When ordered Sn₁.₅Ge₀.₅SiN₄ in Imm2 is calculated with PBEsol, the lattice constant a is 5.977 Å, the lattice constant b is 6.068 Å, the lattice constant c is 8.493 Å, the density is 6.436 g/cm³, the mean distance to the nearest neighbour is 1.948 Å and the shortest distance from Sn to its first shell of neighbours is 2.015 Å.

We ran WC on Mn6InSb in P-6m2 (no spin) (remark: doubtful: it includes the strain energy of another functional's geometry) and found that its energy relative to the ferromagnetic start is 294.1 meV per Mn atom.